Compound	Space group	System	Method	Remark	⁹¹Zr Fermi contact term A_iso [MHz]
monoclinic zirconium dioxide	P2_1/c	substitutional ruthenium impurity at the zirconium site, charge 0, spin 1, about C1 symmetry, nucleus: Zr with 7 O at 2.06 to 2.30 Å, 3.34 Å from the atom with the most spin	PBEsol on HSE06 geometries	hardly checked against measurements for such a metal; the isotropic part is numerically unsure by about 3 MHz; the isotropic part lacks core polarization	-8.51